Computed values

PBEsol ΔSCF on r2SCAN+rVV10 geometries predicts that a Ru atom (bonded to 10 C, and to Zn of the surface) of intact adsorbed Ru(EtCp)2 on clean amorphous InGaZnO₄ surface (adsorption density 0.86 nm⁻²) (remark: not checked against measurements; one small patch, and a learned potential made the glass; a bond of the surface opens; less sure for a transition metal in a compound) has a core-level Ru 3d5/2 binding-energy shift (relative to Ru bonded to 10 C in gaseous Ru(EtCp)2) of 1.59 eV.
rev-vdW-DF2//r2SCAN+rVV10 gives the etch step *WF2 + *F → WF3(g) (the W is an adatom, and takes F from the terrace) on F-covered W(110) (0.9 F atoms per nm² on the terrace) (1.13 nm^2 surface supercell) (remark: not checked against measurements; a higher saddle may lie on the way) an activation barrier of 0.72 eV and a reverse barrier (from the adsorbed products) of 0.67 eV.
HSE06-D3(BJ)//r2SCAN+rVV10 predicts that the reaction SiH2Cl* + H* → SiH2* + HCl(g) (elimination from an adsorbed fragment; the group's Cl leaves with the other site's H, and its Si atom bonds to that site) at two neighbouring top atoms (C-SiH2Cl and C-H) on otherwise H-covered 4H-SiC(000-1) (0.98 nm² cell) (remark: not checked against measurements) has an activation barrier of 2.88 eV and a reverse barrier (from the adsorbed products) of 0.32 eV.
scalar-relativistic ωB97M-V gives an isolated pair of neutral He and Tl atoms (lowest electronic state found, classical scattering by the repulsive part of the potential, by centre-of-mass energy) (remark: not checked against measurements) a momentum-transfer cross section (at 100 eV) of 1.93 Å², a momentum-transfer cross section (at 300 eV) of 0.984 Å², a momentum-transfer cross section (at 1000 eV) of 0.422 Å² and a momentum-transfer cross section (at 3000 eV) of 0.168 Å².